beta-uranium disilicide(11-20) surface, film thickness 10.0 Å; DFT-PBEsol; density of states within about 0.2 eV of the Fermi level: 2.019 states/eV per atom; spin polarisation near the Fermi level: 53.41 %; largest spin moment on one atom: 1.674 μB
CuAg2 (P4/mmm, tetragonal); HLE17; density of states within about 0.4 eV of the Fermi level: 0.245 states/eV per atom